DFT-r2SCAN gives Ca3Al2O6 [I4/mmm] a √⟨u²⟩ per Cartesian component for Ca at 298 K of 0.076 Å, a √⟨u²⟩ per Cartesian component for Al at 298 K of 0.060 Å and a √⟨u²⟩ per Cartesian component for O at 298 K of 0.085 Å.